Within r2SCAN, monoclinic Ge2 O8 Si1 Zr1 (C2, No. 5) (C2 site ordering, fraction of unlike pairs = 50%) (remark: doubtful: it includes the strain energy of another functional's geometry) is found to have a heat of formation of -2.4 eV atom⁻¹.
Within PBE+D3(BJ), orthorhombic Mo1 S8 Sn2 W1 (Pmm2, No. 25) is found to have a heat of formation of -0.4 eV atom⁻¹.